Computed values

[G0W0@ωB97X-D3(BJ)//ωB97X-D3(BJ)] gaseous AlEtCl2, name: dichloro(ethyl)aluminium (remark: not checked against measurements): electron binding energy of occupied level 2, numbered downward from the highest with degenerate levels taken together = 11.8 eV, electron binding energy of occupied level 3, numbered downward from the highest with degenerate levels taken together = 12.1 eV, electron binding energy of occupied level 4, numbered downward from the highest with degenerate levels taken together = 12.6 eV, electron binding energy of occupied level 5, numbered downward from the highest with degenerate levels taken together = 13.1 eV, electron binding energy of occupied level 6, numbered downward from the highest with degenerate levels taken together = 13.2 eV, electron binding energy of occupied level 7, numbered downward from the highest with degenerate levels taken together = 13.6 eV
[G0W0@ωB97X-D3(BJ)//ωB97X-D3(BJ)] gaseous InBr3(SMe2), name: tribromo(dimethyl sulfide)indium (remark: not checked against measurements): electron binding energy of occupied level 2, numbered downward from the highest with degenerate levels taken together = 10.3 eV, electron binding energy of occupied level 3, numbered downward from the highest with degenerate levels taken together = 10.5 eV, electron binding energy of occupied level 4, numbered downward from the highest with degenerate levels taken together = 11.3 eV, electron binding energy of occupied level 5, numbered downward from the highest with degenerate levels taken together = 11.6 eV, electron binding energy of occupied level 6, numbered downward from the highest with degenerate levels taken together = 12.9 eV, electron binding energy of occupied level 7, numbered downward from the highest with degenerate levels taken together = 14.3 eV
[G0W0@ωB97X-D3(BJ)//ωB97X-D3(BJ)] gaseous MgCl(NMe2), name: chloro(dimethylamido)magnesium (remark: not checked against measurements): electron binding energy of occupied level 2, numbered downward from the highest with degenerate levels taken together = 11.2 eV, electron binding energy of occupied level 3, numbered downward from the highest with degenerate levels taken together = 11.5 eV, electron binding energy of occupied level 4, numbered downward from the highest with degenerate levels taken together = 12.6 eV, electron binding energy of occupied level 5, numbered downward from the highest with degenerate levels taken together = 13.0 eV, electron binding energy of occupied level 6, numbered downward from the highest with degenerate levels taken together = 13.7 eV, electron binding energy of occupied level 7, numbered downward from the highest with degenerate levels taken together = 14.9 eV
[G0W0@ωB97X-D3(BJ)//ωB97X-D3(BJ)] gaseous SnH2F2, name: difluorodihydridotin (remark: not checked against measurements): electron binding energy of occupied level 2, numbered downward from the highest with degenerate levels taken together = 14.0 eV, electron binding energy of occupied level 3, numbered downward from the highest with degenerate levels taken together = 14.4 eV, electron binding energy of occupied level 4, numbered downward from the highest with degenerate levels taken together = 15.2 eV, electron binding energy of occupied level 5, numbered downward from the highest with degenerate levels taken together = 15.2 eV, electron binding energy of occupied level 6, numbered downward from the highest with degenerate levels taken together = 15.4 eV, electron binding energy of occupied level 7, numbered downward from the highest with degenerate levels taken together = 18.6 eV